When W5Co (Cmmm) is calculated with PBE, the DOS within ~0.2 eV of EF is 0.871 states/eV per atom, the spin polarization near the Fermi level is -17.23 % and the largest single-site spin moment (m_max) is 1.294 μ_B.